DFT results

Sr2SeTe (space group P4/mmm)
functional: r²SCAN
theoretical density: 4.591 g/cm³
average distance from each atom to its closest neighbor: 3.256 Å
unit cell dimension a: 4.605 Å
cell parameter along the c axis: 6.513 Å
⟨d⟩ from the Sr site to its 6 NNs: 3.256 Å

Li$_2$ZnScInSe$_4$S (space group Cm)
functional: r²SCAN
theoretical density: 3.929 g/cm³
average distance from each atom to its closest neighbor: 2.459 Å
unit cell dimension a: 21.42 Å
unit-cell parameter b: 4.118 Å
cell parameter along the c axis: 5.845 Å
conventional unit-cell parameter β: 105.8 degrees

WAl (space group P6$_3$/mmc)
functional: r²SCAN
theoretical density: 11.35 g/cm³
average distance from each atom to its closest neighbor: 2.757 Å
unit cell dimension a: 2.832 Å
cell parameter along the c axis: 8.879 Å
⟨d⟩ from the W site to its 12 NNs: 2.795 Å

Ag$_2$HgGeTeS$_3$ (space group Cm)
functional: r²SCAN
theoretical density: 5.924 g/cm³
average distance from each atom to its closest neighbor: 2.404 Å
unit cell dimension a: 8.343 Å
unit-cell parameter b: 8.044 Å
cell parameter along the c axis: 7.192 Å
conventional unit-cell parameter β: 124.1 degrees